DFT results

low-cristobalite SiO2(101) (NH2 coverage: 4.9 nm⁻²), band of the symmetric N-H stretch of weakly hydrogen-bonded NH2 bonded to Si (the lower in wavenumber of 2 such; 4 modes per cell) at the reacting site before the step N-H* + HfCl4 → N-HfCl3* + HCl, supercell cross-section 1.6 nm² by DFT-PBEsol (remark: one of several forms of this termination) -> bond length averaged over the stretching bonds 1.033 Å
bare Mo(110), full inhibitor layer of ethanethiol (bound by EtSH → C2H5S* + ½ H2), 1.54 nm² cell, 5.9 molecules per nm² by r²SCAN+rVV10 (remark: this method missed its lab check on layers' densities and losses) -> average ΔE of reaction per molecule -2.56 eV, reaction energy of re-inserting the least stable molecule into the layer -2.02 eV
the (013) twin boundary in monoclinic HfO2 by DFT-PBEsol (remark: not checked against measurements; a lower structure may exist; the work of separation may be too high; may not be converged; may depend on the cell's size) -> interfacial work of separation 2.10 J/m^2
c-elemental silicon, Au_i center by DFT-r2SCAN (remark: may be far off, from a poor partition) -> Q_Bader(Au), q = +1 -0.99 e, Q_Bader(Au), q = 0 -0.92 e